Calculated properties

PET-MAD-S 1.6 (machine-learned potential) predicts that RaSr2S3 (P-3m1) has a mean atomic volume of 30.2 Å³ per atom.
r²SCAN predicts that monoclinic TiCoRh (P2/c) (remark: doubtful: it relaxed to a cell whose proportions differ from the given one's by over 8%) has a mean atomic volume of 13.4 Å³ per atom.